Crystal & Symmetry & Case & Method & Remark & Result \\
\hline
LiAlC & F-43m & - & DFT-HSE06 & - & calculated Eg^dir 4.40 eV \\
ordered Sn0.75Ge0.25O2(130) surface & C2/c & - & DFT-r2SCAN & - & E_surf 1.52 J/m2 \\
PdPtGa & Pnma & (210) surface & DFT-r2SCAN & - & r2SCAN energy change on adsorption of CH4 without dissociation -0.12 eV \\
LaNiGe2(001) surface & Cmcm & spin-restricted & DFT-r2SCAN & - & E_surf 1.12 J/m2 \\
KSc3As2Te2 & R-3m & - & DFT-r2SCAN & - & average volume per atom 25.8 Å^3/atom \\
Sc2ZrTaRu4 & P4/mmm & - & DFT-r2SCAN & - & calculated density 9.74 g/cm3; cohesive energy (E_coh) 6.56 eV/atom; total DOS at the Fermi energy 0.257 per eV per atom \\
Sr2CrGeO6 & Fm-3m & - & DFT-r2SCAN & - & calculated density 5.92 g/cm3; energy relative to the most stable decomposition products 69 meV atom⁻¹; cohesive energy (E_coh) 5.35 eV/atom; total DOS at the Fermi energy 0.36 per eV per atom \\
Li5Al3Se6I2 & I-43m & - & r2SCAN+rVV10 & with most of the surface rearranged & weighted surface energy of the Wulff shape 0.52 J/m2; dominant facet family's share of the equilibrium crystal shape (ECS) area 60 %; flatness of the equilibrium crystal habit 1; elongation of the crystal's equilibrium form 1; energy of formation of a 5 nm nanocrystal -1.147 eV/atom \\